Cu2SrO2 [I4_1/amd, No. 141] (-1.6% (001) biaxial strain) was studied in rigid-ion Morse (force field) (remark: doubtful: it relaxed to a cell whose proportions differ from the given one's by over 8%), where its elastic strain energy equals 2.265 meV/atom and its direction-averaged in-plane stress σip (positive for tension) equals -1.734 GPa.

Ti2N2O [Cmc2_1, No. 36] was studied in PBEsol, where its average electron effective mass equals 0.91 m_e.

K2AgInCl6 [Fm-3m] was studied in PBE, where its Hill-averaged Poisson ratio equals 0.387 and its speed of sound (longitudinal, polycrystalline) equals 3.472 km s⁻¹.

NbSi4C5 [P3m1] was studied in MACE-MPA-0 (machine-learned potential) (remark: without LO-TO splitting), where its top zone-centre optical mode equals 823 cm-1.

CuGaSn2O6 [R3] was studied in PBE, where its V/N equals 11.9 A^3/atom.

In4Te2SeS [P3m1, No. 156] was studied in PBE+D3(BJ), where its a equals 4.147 Å, its lattice constant c equals 16.96 Å, its mass density equals 5.428 g/cc, its average nearest-neighbor distance equals 2.722 Å, its shortest S–X distance (X in the first shell) equals 2.603 Å and its maximum first-shell S–neighbour separation r_max equals 2.603 Å.

cubic hafnium oxide was studied in PBEsol, where its calculated band gap equals 3.75 eV. As measured, HfO2 (monoclinic, P21/c) has a band gap of 5.7 eV.

Within PBE+D3(BJ), NdOI [P4/nmm, No. 129] (under 4 GPa pressure) is found to have a V/N of 21.7 A^3/atom.

SnCu2Ag [Amm2, No. 38] was studied in LDA, where its mean density of states in a window of roughly ±0.2 eV centred on EF equals 0.257 states/eV per atom.

RhCu5Al2 [R-3m] was studied in r²SCAN, where its V/N equals 12.4 A^3/atom.

TiZrSr2O6 [P4/mmm, No. 123] (under 15 GPa pressure) was studied in PBE, where its V/N equals 12.4 A^3/atom.

Within PBEsol, Sc3GaO6 [R3, No. 146] is found to have an average electron effective mass of 1.74 m_e.

Within PET-OMat-S+D3(BJ) (machine-learned potential), C3Si3N8 [R3, No. 146] is found to have a lowest q = 0 optical phonon frequency ν_opt (minus sign if imaginary) of 164.5 cm-1.

Within PBE+U, K4Mn3O6 [P-1] is found to have a ΔEf of -1.80 eV per atom.

Within SCAN, rock-salt TiN [Fm-3m] (remark: doubtful) is found to have an average electron speed at the Fermi level of 7.353 10⁵ m/s.

CuGa2O4 [Fd-3m] (on the lattice of CuRh2O4) was studied in PBEsol, where its average nearest-neighbor distance equals 2.013 Å and its average of the 6 shortest interatomic distances from the Ga site equals 2.023 Å.

Within PBE, YHg [Pm-3m] is found to have a calculated band gap of 0.00 eV.

Within LDA, 3R-tungsten disulfide is found to have a calculated band gap of 0.83 eV. In the lab, it shows an optical gap of 2.07 eV (3R).

Within PBE, HgCd2Mg2S5 [P3m1, No. 156] is found to have an average electron effective mass of 0.16 m_e.

Within PBE, AlGaN2 [P3m1, No. 156] is found to have a mass density of 4.624 g/cc, an average nearest-neighbor distance of 1.925 Å, an a of 3.173 Å, a lattice constant c of 10.28 Å and an average of the 4 shortest interatomic distances from the N site of 1.938 Å.

β-silicon carbide (uniaxial strain ∥ [110]: +3%, transverse dimensions constant) was studied in PW91, where its orientationally averaged effective hole mass (harmonic average) equals 0.487 m_e, its elastic strain energy equals 13.70 meV/atom and its σ_uniaxial (tensile > 0) equals 13.62 GPa. In the lab, unstrained SiC (3C, F-43m) shows a hole mass of 0.45 m_e.

Within PBE, WZrSi2 [P-6m2, No. 187] is found to have a mean density of states in a window of roughly ±0.2 eV centred on EF of 0.775 states/eV per atom, an average electron speed at the Fermi level of 3.954 10⁵ m/s, a Drude ħω_p (rms average over x, y and z) of 4.603 eV, an ab-plane unscreened plasma frequency of 4.597 eV, a Drude plasma frequency for light polarized along c of 4.615 eV and a product of resistivity and electron mean free path, averaged over directions of 10.70 10⁻¹⁶ Ω m².

Within PET-OMat-S (machine-learned potential), SrGeP2 [P3m1, No. 156] (remark: without LO-TO splitting) is found to have a top zone-centre optical mode of 399 cm-1.

Within r²SCAN, Al6Zr3Hf3C10 [P3m1, No. 156] (+1.5% (11-20) biaxial strain) is found to have a V/N of 12.3 A^3/atom.